2H-WS2 in P63/mmc, Cl on S's site, net spin 0 μB at charge +1 and 1 μB at charge 0
functional: HSE06
transition level above valence band (+1/0): 1.09 eV
transition level below conduction band (+1/0): 0.42 eV

interstitial Cl in amorphous InGaZnO4, at a site where it rests at charge -1 as a chloride ion, with Cl bonded to Ga at 2.47 Å, In at 2.67 Å, Zn at 2.76 Å, In at 2.97 Å, Fermi level at the conduction band minimum, against ½Cl2
functional: DD-PBE0
remark: a learned potential made the glass; not checked against measurements; one site in one model
formation energy (charge -1): -1.28 eV

the aqueous reaction CH3C(O)OOH + Ge(GeH3)(OGeH3)3 → CH3COOH + Ge(OGeH3)4, undissociated molecules at 1 mol/L in pure water, no explicit solvent
functional: PBE0-D3(BJ)/SMD//B3LYP-D4
remark: checked against only a few measurements
Gibbs energy of reaction at 25 °C: -353.3 kJ/mol

GaAlAs2 (P-4m2) with Zn on 12.5% of the Ga sites (1.4×10²¹ cm⁻³), ordered alloy, periodic array of neutral dopants, at the undoped r2SCAN lattice, no spin-orbit coupling
functional: LAK on r²SCAN geometries
remark: not checked against measurements
energy of the conduction valley at Γ relative to the band edge (undoped host): 0.142 eV
change on doping in the energy of the conduction valley at Γ relative to the band edge: 0.001 eV
energy of the conduction valley at 0.94 of the way from Γ to M relative to the band edge (undoped host): 0.247 eV
change on doping in the energy of the conduction valley at 0.94 of the way from Γ to M relative to the band edge: -0.043 eV

hydrogen-terminated germanium (111) with one Ge-H bond per top-layer atom, etch step (*Ge)2Ge(OH)2 + H2O(g) + H2O(g) → (*Ge)Ge(OH)3 + *GeH + H2O(g) (H2O breaking the Ge-Ge back bond, with a second H2O as the proton's relay; once the site has reacted with 1 H2O), lateral cell size: 1.25 nm²
functional: HSE06-D3(BJ)//r²SCAN+rVV10
remark: r2SCAN+rVV10 missed its lab check on barriers
activation barrier (from the adsorbed state): 2.06 eV
transition-state energy (relative to the separated reactants): 1.10 eV
reverse barrier (from the adsorbed products): 1.10 eV

am-In₂O₃, O atom (bonded to 4 In at 2.08 to 2.36 Å), quenched structure 5, no defects
functional: LAK on r²SCAN geometries
remark: such values missed their lab check; a learned potential made the glass
quadrupole coupling C_Q of ¹⁷O: -3.09 MHz

amorphous In-Ga-Zn oxide (In:Ga:Zn = 10:1:1), O atom (neighbours Ga at 1.88 Å (which has 4 O), In at 2.17 Å (5 O), Zn at 2.25 Å (4 O), In at 2.33 Å (6 O); 2.38 Å from the defect) at an O vacancy holding one H (charge +1; as H on metal; the missing O was bonded to 2 Ga and 1 Zn; nearest metals Ga at 1.8 Å, Zn at 1.9 Å, Ga at 2.8 Å, Ga at 3.2 Å and In at 3.5 Å)
functional: HSE06 on r²SCAN geometries
remark: such values missed their lab check; a learned potential made the glass
quadrupole coupling C_Q of ¹⁷O: 2.21 MHz
field-gradient asymmetry η: 0.68

AlAs in F-43m, recoiling As atom, bonded to 4 Al, 144-atom cell at 0 K, kicked about 3° off [-1-1-1], 3° from pointing at a bonded neighbour, on a line that passes 0.1 Å from the Al atom 2.5 Å ahead
functional: r²SCAN molecular dynamics
remark: not checked against measurements
threshold displacement energy (for any lasting damage): 11.4 eV
threshold displacement energy (for a Frenkel pair, not necessarily of the struck atom): 11.4 eV

clean Si₀.₅Ge₀.₅(001)-(2×1) strained to Si (−2.0%), reaction S (adatom) + Si (top layer) → S (top layer) + Si (adatom) (an adatom's exchange into the top layer), 2.36 nm² simulation cell
functional: r²SCAN+rVV10
remark: one random arrangement of the alloy
zero-point correction to the reaction energy: -0.02 eV

reactant complex of the gas-phase oxidative addition NbCp(CO)3 + HI → NbHCpI(CO)3, singlet spin state
functional: ωB97X-D3(BJ)
entropy at 298 K and 1 bar relative to the separated reactants: -139.9 J/(mol K)
total Hirshfeld charge on the first reactant's atoms: -0.21 e

HfZrO₄ (HZO) in Pc, #7, complex of Ta substituting for Hf and an O interstitial, polar orthorhombic phase, Hf and Zr in alternate (001) planes, charge -2, spin 1/2, about C1 symmetry, nucleus: Hf with 8 O at 2.10 to 2.59 Å, 3.32 Å from the atom with the most spin
functional: DD-PBE0 on HSE06 geometries
remark: hardly checked against measurements for such a metal; the isotropic part lacks core polarization
isotropic ¹⁷⁷Hf hyperfine coupling a: -6.71 MHz
axial ¹⁷⁷Hf hyperfine coupling b (A∥ = a + 2b): 1.05 MHz

Ge₄SeS₃ in P-1, #2, Sb substituting for S, atomically ordered alloy, substitution at the 2i Wyckoff site, 3 neighbouring Ge atoms, average site–Ge distance 2.44 Å
functional: DD-RSH-CAM
remark: this charge state isn't settled
distance from the Sb atom to its nearest neighbour, Se (charge +3): 2.64 Å
displacement of the Sb atom from the lattice site (charge +3): 0.74 Å
distance from the Sb atom to its nearest neighbour, Se (charge +2): 2.68 Å
displacement of the Sb atom from the lattice site (charge +2): 0.60 Å

the aqueous cleavage of the Si-O bond of Si(OH)3-OSi(OH)2F (a cluster model of SiO2) by H3PO4, 3 further explicit waters, etchant at 1 mol/L, associative path
functional: B3LYP-D4/C-PCM
remark: this method missed its lab check
Gibbs energy rise at 25 °C (between the two points that set ωB97M-V's barrier): 60.2 kJ/mol

H-passivated InN(0001) (2×2) surface with N adatoms, reaction SiH4(g) + H* → SiH3* + H2(g) (exchange with a surface group; the molecule's Si atom gives one of its own H atoms to the leaving group, and takes the surface's) at a surface N adatom, 1.30 nm² simulation cell
functional: rev-vdW-DF2//r²SCAN+rVV10
remark: not checked against measurements; a higher saddle may lie on the way
activation barrier (from an intermediate): 3.34 eV
transition-state energy (relative to the separated reactants): 2.03 eV
reverse barrier (from the adsorbed products): 2.35 eV

a bilayer of GaSe-type GaInSe2 (Se-In-Ga-Se from the bottom) on SnSe2 midway between AbC AccA and AbC BaaB stacking, sites lettered from the bottom, anions in capitals, strained to a common lattice
functional: HSE06-D3(BJ) on r²SCAN+rVV10 geometries
remark: not checked against measurements; sensitive to the layer spacing, which this method didn't relax
energy relative to AbC AccA stacking: 29.44 meV per unit cell

Ir(MeCp)(chd) adsorbed on Ir(211) precovered with 7.7 NH per nm², 1.82 nm² cell, chd: 1,3-cyclohexadiene
functional: optB88-vdW//rev-vdW-DF2
remark: the same calculation in rev-vdW-DF2 missed its lab check on clean surfaces; an adsorbate's ring lies on the surface, and has nearly left its metal
adsorption energy (negative if bound): -1.82 eV

bare Cu(110), N atom (in NH2; bonded to 2 H, and to 2 Cu of the surface) of the adsorbed product of the step NH3 → NH2* + H* (NH3 dissociates at a bond to H), coverage 0.93 per nm²
functional: r²SCAN ΔSCF on r²SCAN+rVV10 geometries
remark: the product may have lower forms
core-level N 1s binding energy (from the Fermi level, calibrated to one measured line): 397.56 eV

rutile germanium dioxide, complex of As substituting for Ge and As substituting for Ge, charge +1, spin 1/2, about C2v symmetry, nucleus: Ge with 6 O at 1.86 to 1.91 Å, 3.44 Å from the atom with the most spin, mean of 2 alike
functional: HSE06
remark: this charge is never the stable one; the isotropic part lacks core polarization
principal ⁷³Ge hyperfine value (smallest in size): -16.9 MHz
principal ⁷³Ge hyperfine value (middle in size): -16.9 MHz
principal ⁷³Ge hyperfine value (largest in size): -17.9 MHz

Si₃H₈* → SiH₃SiHSiH₃* + H* on Si-terminated PtSi(011) (b < a < c) with 5.1 F nm⁻² preadsorbed, periodic surface cell of 1.58 square nanometres
functional: RPBE//rev-vdW-DF2
remark: it may split as it lands; the reactant is unbound in this method, so this means little
activation barrier from the adsorbed reactant: 0.64 eV

ZB AlN containing 25% zinc and 8.33% molybdenum (cation basis), σ = 0, single SQS configuration, Al₃₂Zn₁₂Mo₄N₄₈
functional: r²SCAN+rVV10
effective coordination number of Al: 3.9
mean bond length of Al: 1.888 Å
effective coordination number of Zn: 3.7
mean bond length of Zn: 2.007 Å
effective coordination number of Mo: 4.0
mean bond length of Mo: 1.866 Å

otherwise clean GaAs(001) with the β2(2×4) reconstruction, reaction C(CH3)3* → H* + CH2C(CH3)2(g) (β-hydride elimination; the group's β H atom goes to the Ga atom that bore the alkyl) at a threefold atom at the trench's edge and the dimer atom that it bears (Ga-C(CH3)3 and bare As), 2.55 nm² simulation cell
functional: transition-state theory on HSE06-D3(BJ)//r²SCAN+rVV10
remark: not checked against measurements
log10 of the rate constant of crossing the barrier in s⁻¹ (400 °C): 3.4
log10 of the rate constant of crossing the barrier in s⁻¹ (550 °C): 5.4
log10 of the rate constant of crossing the barrier in s⁻¹ (700 °C): 6.8

GaAlSb₂ in P-4m2, #115, Mn substituting for Ga, ordered alloy, elemental reference states for all atomic chemical potentials
functional: r²SCAN+rVV10 with HSE06 band edges
remark: not checked against measurements
formation energy with Fermi level in mid gap: 0.56 eV
most stable charge with Fermi level in mid gap: -1 e

cubic diamond (carbon), substitutional Be, charge 0, spin 1, about Cs symmetry, nucleus: C with 4 C at 1.53 to 1.55 Å, 2.41 Å from the atom with the most spin, mean of 6 alike
functional: DD-PBE0 on HSE06 geometries
isotropic ¹³C hyperfine coupling a: 8.81 MHz
axial ¹³C hyperfine coupling b (A∥ = a + 2b): 2.69 MHz
net spin on the atom (in its Voronoi cell): 0.038 electrons

the reaction SiICH3* → SiCH3* + I* on Si-terminated Mo5Si3(110)
functional: optB88-vdW//rev-vdW-DF2
remark: the same calculation in rev-vdW-DF2 missed its lab check
activation barrier from the adsorbed reactant: 0.27 eV

the gas-phase dissociative ionization e⁻ + ZrCl4(OH2) → ZrCl4⁺ + H2O + 2 e⁻
functional: CCSD(T)//ωB97X-D3(BJ)
remark: not checked against measurements
thermochemical threshold energy at 0 K: 12.02 eV

bare WC(0001), ending in W, ordered monolayer of the amine C8H19N (R-NH2 → RNH2*, R = octyl), 1-molecule cell, 4.55 molecules/nm²
functional: r²SCAN+rVV10 on rev-vdW-DF2 geometries
remark: this kind of calculation missed its lab check; such changes were mostly too negative
change in work function on coating: -2.95 eV

a P vacancy near the interface of Al2O3 on In-terminated InP(001), 2.0 Å into the InP from interface 1, the upper cation-terminated (001) face of InP against Al2O3, at a site bonded to 4 In, Fermi level at the VBM of InP, against black P
functional: HSE06
remark: one site in one model; includes a wider rearrangement of the stack; a charge may be bound only by the small cell; not checked against measurements
formation energy (charge 0): 1.93 eV

bare monoclinic HfO2(-111), F atom (bonded to Si, and to Hf of the surface; F-Si 1.68 Å, F-surface Hf 2.32 Å) of intact adsorbed SiF4, coverage 0.76 per nm²
functional: r²SCAN on r²SCAN+rVV10 geometries
remark: at best metastable, as a reacted form is lower
Bader charge of F (ground state): -0.84 e
Bader charge of F (with the core hole, counting its charge): -0.04 e
adsorbate's gain of Bader electrons with the core hole (which overstates the charge transfer): 0.16

amorphous In-Zn-O with In:Zn = 1:5, Zn atom (bonded to 4 O; 3.90 Å from the defect) at an O vacancy holding one H (charge +1; as H on metal; the missing O was bonded to 2 In and 1 Zn; nearest metals Zn at 2.0 Å, In at 2.1 Å, In at 2.5 Å, Zn at 2.8 Å and Zn at 3.2 Å)
functional: r2SCAN
remark: not checked against measurements; a learned potential made the glass; without the cell's charged background, about 0.2 eV higher per unit of positive charge; with the core hole its sign may differ
initial-state Zn 1s binding-energy shift (relative to its element's mean in the defect-free film): -0.14 eV
initial-state Zn 1s binding-energy shift (relative to the same atom without the defect): 0.05 eV

antipolar orthorhombic (Pbca) ZrO2 with Se on 6.25% of the anion sites, variable-cell relaxation to zero stress, Zr₃₂O₆₀Se₄ supercell
functional: LDA
remark: not checked against measurements
energy relative to the polar Pca21 phase: -0.4 meV per formula unit

reaction AlCpI* → AlI* + (Cp)* on Al/Ir-terminated IrAl(110)
functional: harmonic transition-state theory on rev-vdW-DF2
remark: this method missed its lab check on barriers; an adsorbate's ring lies on the surface, and has nearly left its metal; DFT didn't follow the whole path
log10 of the forward rate constant in s⁻¹ (200 °C): 4.9
log10 of the forward rate constant in s⁻¹ (300 °C): 6.6
log10 of the forward rate constant in s⁻¹ (400 °C): 7.8

third transition state of the wet etch of Si by aqueous HF₂⁻, for cleavage of the Si-Si bond of the cluster Si(OH)₃-SiH₂F, 3 further explicit waters, etchant at 1 mol/L, associative path; at this point: H transfer
functional: ωB97M-V/SMD//B3LYP-D4
intrinsic atomic orbital charge on the central Si: 1.96 e
intrinsic atomic orbital charge on the leaving Si: 0.50 e